{"formula": "tetragonal Sc2OsAu", "sg": "P4/mmm", "xc": "HSEsol", "density of states N(E) averaged over approximately EF ± 0.2 eV [states/eV per atom]": 0.341, "Fermi-surface average of vF [10⁵ m/s]": 7.410, "arithmetic mean of the Voigt and Reuss shear moduli [GPa]": 59.78, "aggregate Young's modulus Y (VRH) [GPa]": 157.5, "single-crystal elastic constant C11 [GPa]": 252.4, "single-crystal elastic constant C12 [GPa]": 94.88}